Calculated properties

SrSi in No. 63, (100) slab, 4.7 Å film by DFT (LDA) → work function 2.8 eV
SrSnP in No. 129, (100) slab, 10.8 Å film by DFT-r2SCAN → work function 3.6 eV
PtPdNi2 in No. 47, (110) slab, 6.5 Å film by DFT-PBE → work function 5.1 eV
MgCdZn2O4 in No. 38, (010) slab, 3.9 Å film by DFT-r2SCAN → work function 5.8 eV
MnSb in No. 194, (10-10) slab, 13.8 Å film by DFT-r2SCAN → work function 4.7 eV
L10 NiCu, (110) slab, 3.5 Å film by DFT-r2SCAN → work function 4.8 eV
TiGeSi in No. 14, (010) slab, 9.8 Å film by DFT-PBE → work function 3.9 eV
TaNbAsP in No. 44, (100) slab, 6.7 Å film by DFT-r2SCAN → work function 4.8 eV
rutile WO2 in P42/mnm, (100) surface, 12.4 Å film by BLYP → work function 5.7 eV; vs observed: WO2 (P21/c): work function 4.95 eV
Ti2Zn, thin (001)-oriented layer, about 11 Å thick by DFT (LDA) → work function 4.3 eV
MoPAs in No. 36, (010) slab, 11.6 Å film by DFT-PBEsol → work function 4.8 eV
hcp Ag, (10-10) slab, 4.9 Å film by DFT-PBEsol → work function 4.4 eV; vs observed: Ag (phase not stated): work function 4.64 eV (one particular crystal face)